Within r2SCAN+rVV10, the reaction O-H* + MoO2Cl2 → O-MoO2Cl* + HCl at a full inhibitor layer of pyridine (bound by pyridine → pyridine*; 2.1 per nm²) on amorphous SiO2 with 4.1 OH per nm² (1.45 nm² cell) (remark: not checked against measurements; one patch of a glass that a learned potential made; the slab has a lower form) is found to have a transition-state energy referenced to the reactants at infinite separation of -0.17 eV, an activation energy from the adsorbed state of 0.98 eV, a ΔEr for forming the adsorbed products from the non-interacting reactants of -0.20 eV and a reaction energy from the separated reactants to the separated products of -0.05 eV. The reaction N-[C6H12BO2]* + MoO2Cl2 → N-MoOCl2(O[C6H12BO2])* at a full inhibitor layer of pinacolborane (bound by HBpin + H* → BC6H12O2* + H2; 1.7 per nm²), less one molecule per cell, on amorphous Si3N4 with surface densities of 4.3 NH2 and 4.3 NH per nm² (1.16 nm² cell) was studied in r2SCAN+rVV10 (remark: not checked against measurements; its edge-sharing tetrahedra may be unusually reactive; one patch of a glass that a learned potential made; the slab has a lower form), where its transition-state energy referenced to the reactants at infinite separation equals 0.71 eV, its activation energy from the adsorbed state equals 2.18 eV and its ΔEr for forming the adsorbed products from the non-interacting reactants equals -1.15 eV. The reaction O-H* + HfCl4 → O-HfCl3* + HCl at a full inhibitor layer of bis(dimethylamino)dimethylsilane (bound by SiMe2(NMe2)2 + H* → SiC4H12N* + C2H7N; 1.8 per nm²) on OH-terminated amorphous Al2O3 (7.2 OH nm⁻²) (1.11 nm² cell) was studied in r2SCAN+rVV10 (remark: not checked against measurements; a lower path may exist; from a constrained structure, not a true saddle; one patch of a glass that a learned potential made; the slab has a lower form; the top may be a constrained point on the way into the layer), where its transition-state energy referenced to the reactants at infinite separation equals -0.33 eV and its shift of the transition-state energy by the inhibitor, inhibited less uninhibited surface, each at its best site equals 1.36 eV. Within optB88-vdW//r2SCAN+rVV10, the reaction O-H* + Hf(NEtMe)4 → O-Hf(NEtMe)3* + HNEtMe (Hf(NEtMe)4 = tetrakis(ethylmethylamido)hafnium) at a full inhibitor layer of (dimethylamino)trimethylsilane (bound by SiMe3(NMe2) + H* → SiC3H9* + C2H7N; 2.5 per nm²), less one molecule per cell, on OH-terminated amorphous HfO2 (6.7 OH nm⁻²) (1.19 nm² cell) (remark: not checked against measurements; one patch of a glass that a learned potential made; the top may be a constrained point on the way into the layer) is found to have a transition-state energy referenced to the reactants at infinite separation of -0.76 eV and a shift of the transition-state energy by the inhibitor, inhibited less uninhibited surface, each at its best site of 1.42 eV. Within optB88-vdW//r2SCAN+rVV10, the reaction HfCl4 → HfCl3* + Cl* at a full inhibitor layer of bis(dimethylamino)dimethylsilane (bound by SiMe2(NMe2)2 → SiC4H12N* + C2H6N*; 1.3 per nm²) on bare W(110) (1.48 nm² cell) (remark: not checked against measurements; the inhibitors move aside, over an unknown barrier; the top may be a constrained point on the way into the layer) is found to have a transition-state energy referenced to the reactants at infinite separation of -0.30 eV and a shift of the transition-state energy by the inhibitor, inhibited less uninhibited surface, each at its best site of 2.15 eV. Within r2SCAN+rVV10, the reaction [C5H14NSi]* + Ru(EtCp)2 → EtCp* + [C5H14NSi]Ru(EtCp)* (Ru(EtCp)2 = bis(ethylcyclopentadienyl)ruthenium) at a full inhibitor layer of (dimethylamino)trimethylsilane (bound by SiMe3(NMe2) → SiC5H14N* + ½ H2; 1.9 per nm²) on bare Ru(0001) (1.57 nm² cell) (remark: not checked against measurements; from a constrained structure, not a true saddle) is found to have a transition-state energy referenced to the reactants at infinite separation of 4.40 eV and an activation energy from the adsorbed state of 5.04 eV. The reaction [C4H9S]* + Hf(NO3)4 → NO3* + [C4H9S]Hf(NO3)3 at a full inhibitor layer of butanethiol (bound by BuSH → C4H9S* + ½ H2; 6.1 per nm²) on bare Cu(111) (1.48 nm² cell) was studied in optB88-vdW//r2SCAN+rVV10 (remark: not checked against measurements; a surface atom is drawn up, over an unknown barrier; an inhibitor lifts off the surface, over an unknown barrier; includes a rearrangement of the surface; the top may be a constrained point on the way into the layer), where its transition-state energy referenced to the reactants at infinite separation equals 1.60 eV. Within r2SCAN+rVV10, the reaction [C5H9O2]* + Ru(EtCp)2 → EtCp* + [C5H9O2]Ru(EtCp)* (Ru(EtCp)2 = bis(ethylcyclopentadienyl)ruthenium) at a full inhibitor layer of pivalic acid (bound by tBuCOOH → C5H9O2* + ½ H2; 3.9 per nm²) on bare TiN(100) (1.78 nm² cell) (remark: not checked against measurements; from a constrained structure, not a true saddle; the reference layer relaxed to a lower form) is found to have a transition-state energy referenced to the reactants at infinite separation of 9.70 eV. The reaction Mo(cht)(CO)3 → Mo(cht)(CO)2* + CO* (Mo(cht)(CO)3 = tricarbonyl(cycloheptatriene)molybdenum) at a full inhibitor layer of trimethoxy(propyl)silane (bound by Si(nPr)(OMe)3 → SiC5H13O2* + CH2O* + ½ H2; 2.0 per nm²), less one molecule per cell, on clean (110) surface of molybdenum (1.54 nm² cell) was studied in r2SCAN+rVV10 (remark: not checked against measurements; a spectator ligand has slipped on or left its metal; an unconfirmed saddle; the inhibitors move aside, over an unknown barrier), where its transition-state energy referenced to the reactants at infinite separation equals -5.96 eV and its shift of the transition-state energy by the inhibitor, inhibited less uninhibited surface, each at its best site equals -0.36 eV.